Q: What does r2SCAN give for Hf$_{0.5}$Zr$_{0.5}$O$_2$:Ce (Pca2₁, Ce on 6.25% of cation sites) ((001) film at +1% biaxial strain, one quasi-random Hf15Zr15Ce2O64 cell, single domain, axis 1 the long one and 3 along the polarization as counted from fluorite) (remark: not checked against measurements)?
A: The C44 is 85 GPa, the C55 is 73 GPa and the C66 is 109 GPa.

Q: What does r2SCAN give for polar o-Hf$_{0.5}$Zr$_{0.5}$O$_2$ with 12.5% of the cations replaced by La and 3.12% of the O sites left vacant as compensation (stress-free, one quasi-random Hf14Zr14La4O62 cell, single domain, axis 1 the long one and 3 along the polarization as counted from fluorite) (remark: not checked against measurements)?
A: The C44 is 68 GPa, the C55 is 57 GPa and the C66 is 77 GPa.

Q: What does LDA give for Pca2_1 HfO$_2$:(Gd,Ti) with 6.25% Gd and 3.12% Ti on the cation sublattice and 1.56% charge-compensating V_O on the O sublattice (stress-free, one quasi-random Hf29Gd2TiO63 cell, single domain, axis 1 the long one and 3 along the polarization as counted from fluorite) (remark: not checked against measurements)?
A: The C44 is 85 GPa, the C55 is 85 GPa and the C66 is 124 GPa.

Task: estimate the r²SCAN+rVV10 result for HfO$_2$:Ti (Pca2₁, Ti on 25% of cation sites) (stress-free, one quasi-random Hf24Ti8O64 cell, single domain, axis 1 the long one and 3 along the polarization as counted from fluorite) (remark: not checked against measurements).
Answer: C44 87 GPa, C55 73 GPa and C66 123 GPa

Task: estimate the r²SCAN+rVV10 result for polar orthorhombic (Pca21) Hf0.5Zr0.5O2 with Mg on 3.12% of the cation sites and compensating vacancies on 1.56% of the O sites ((001) film at 0% biaxial strain, one quasi-random Zr16Hf15MgO63 cell, single domain, axis 1 the long one and 3 along the polarization as counted from fluorite) (remark: not checked against measurements).
Answer: C44 86 GPa, C55 85 GPa and C66 122 GPa

Task: estimate the r2SCAN result for polar orthorhombic (Pca21) ZrO2 with Sn on 6.25% of the cation sites and uncompensated vacancies on 3.12% of the O sites (stress-free, one quasi-random Zr30Sn2O62 cell, single domain, axis 1 the long one and 3 along the polarization as counted from fluorite) (remark: not checked against measurements).
Answer: C44 77 GPa, C55 73 GPa and C66 100 GPa

Task: estimate the r²SCAN+rVV10 result for polar orthorhombic (Pca21) ZrO2 with Ga on 6.25% of the cation sites and compensating vacancies on 1.56% of the O sites ((111) film at -1% biaxial strain, one quasi-random Zr30Ga2O63 cell, single domain, axis 1 the long one and 3 along the polarization as counted from fluorite) (remark: not checked against measurements; the polar phase is strongly distorted).
Answer: C44 54 GPa, C55 51 GPa and C66 69 GPa

Q: What does r²SCAN+rVV10 give for polar orthorhombic Hf$_{0.5}$Zr$_{0.5}$O$_2$ (space group Pca2_1) with 12.5% of the cations replaced by Al and 12.5% by Ta (stress-free, one quasi-random Hf12Zr12Al4Ta4O64 cell, single domain, axis 1 the long one and 3 along the polarization as counted from fluorite) (remark: not checked against measurements)?
A: The C44 is 77 GPa, the C55 is 54 GPa and the C66 is 98 GPa.

Q: What does PBEsol give for polar orthorhombic (Pca21) Hf0.5Zr0.5O2 with Mn on 3.12% of the cation sites and compensating vacancies on 1.56% of the O sites (stress-free, one quasi-random Zr16Hf15MnO63 cell, single domain, axis 1 the long one and 3 along the polarization as counted from fluorite) (remark: not checked against measurements)?
A: The C44 is 79 GPa, the C55 is 80 GPa and the C66 is 116 GPa.

Q: What does r²SCAN+rVV10 give for Pca2_1 ZrO$_2$:(Al,Ce) with 6.25% Al and 3.12% Ce on the cation sublattice and 1.56% charge-compensating V_O on the O sublattice (stress-free, one quasi-random Zr29Al2CeO63 cell, single domain, axis 1 the long one and 3 along the polarization as counted from fluorite) (remark: not checked against measurements)?
A: The C44 is 78 GPa, the C55 is 64 GPa and the C66 is 103 GPa.

Q: What does PBEsol give for Hf$_{0.5}$Zr$_{0.5}$O$_2$:Ge (Pca2₁, Ge on 6.25% of cation sites) ((001) film at -1% biaxial strain, one quasi-random Hf15Zr15Ge2O64 cell, single domain, axis 1 the long one and 3 along the polarization as counted from fluorite) (remark: not checked against measurements)?
A: The C44 is 83 GPa, the C55 is 78 GPa and the C66 is 121 GPa.

Task: estimate the r2SCAN result for polar o-Hf$_{0.5}$Zr$_{0.5}$O$_2$ with 9.38% of the cations replaced by Be and 4.69% of the O sites left vacant as compensation (stress-free, one quasi-random Zr15Hf14Be3O61 cell, single domain, axis 1 the long one and 3 along the polarization as counted from fluorite) (remark: not checked against measurements).
Answer: C44 72 GPa, C55 73 GPa and C66 91 GPa